Calculated properties

compound	space group	case	theory	remark	net magnetic moment [μB per atom]
NiRu4Nb3	I4/mmm	-	HSE06	-	0.13
MnNiZn6	Fm-3m	-	PBEsol	not the ground state	0.25
NpNi2Ge2	P4/mmm	+1.5% uniaxial strain along [001], other dimensions held	PBEsol+SOC	-	0.01
α-TeVO4	-	(100) biaxial strain, ε = +1%	r2SCAN	-	0.17